compound; symmetry; functional; remark; result
K1 Ni1 P1 S4; P4₂/mnm; HSE06 hybrid DFT; -; "theoretical least direct gap 2.97 eV; theoretical band gap with spin-orbit coupling 2.92 eV"
Y2Te3; C2/m; HSE06 hybrid DFT; -; "theoretical least direct gap 1.86 eV; theoretical band gap with spin-orbit coupling 0.81 eV; theoretical least direct gap with spin-orbit coupling 1.76 eV"
Ag2 P2 S11 Ti2; Pnma; HSE06 hybrid DFT; -; "theoretical least direct gap 1.62 eV; theoretical band gap with spin-orbit coupling 1.58 eV"
CaHfO₃ (calcium hafnium oxide); Cmcm; HSE06 hybrid DFT; -; "theoretical least direct gap 5.66 eV; theoretical band gap with spin-orbit coupling 5.61 eV; theoretical least direct gap with spin-orbit coupling 5.61 eV"
Cl6 Cu1 Ni1 Tl2; I4/mmm; r2SCAN+U; -; "theoretical least direct gap 1.12 eV; theoretical band gap with spin-orbit coupling 0.91 eV"
Dy3CoGaSe7; P63; HSE06 hybrid DFT; 4f levels left out; theoretical least direct gap 2.30 eV
Ba1 Cs3 O8 P2; C2/m; HSE06 hybrid DFT; -; theoretical least direct gap 0.46 eV
C₇H₁₀O₅; P1; HSE06 hybrid DFT; -; "theoretical least direct gap 6.63 eV; theoretical band gap with spin-orbit coupling 6.63 eV"
FrNiCl3; P63/mmc; HSE06 hybrid DFT; -; "theoretical least direct gap 4.47 eV; theoretical band gap with spin-orbit coupling 4.43 eV"
C13H11CdCl2NO5; P21; HSE06 hybrid DFT; -; "theoretical least direct gap 4.09 eV; theoretical band gap with spin-orbit coupling 4.07 eV"
C₁₃H₁₁N₃O₇; P2₁; HSE06 hybrid DFT; -; "theoretical least direct gap 2.74 eV; theoretical band gap with spin-orbit coupling 2.74 eV"
3C-SrIrO₃; -; HSE06 hybrid DFT; -; theoretical least direct gap 0.61 eV
Ni1 O4 Pb1 Pd1; Imma; HSE06 hybrid DFT; -; "theoretical least direct gap 0.90 eV; theoretical band gap with spin-orbit coupling 0.85 eV"
C₃H₁₆N₆O₂S₃; C2/c; HSE06 hybrid DFT; -; "theoretical least direct gap 4.91 eV; theoretical band gap with spin-orbit coupling 4.85 eV"
La2 O8 S2 Ta3; Pnnm; r2SCAN meta-GGA; -; "theoretical least direct gap 1.19 eV; theoretical band gap with spin-orbit coupling 1.15 eV"
RbTl2WF6; C2/m; HSE06 hybrid DFT; -; theoretical least direct gap 1.50 eV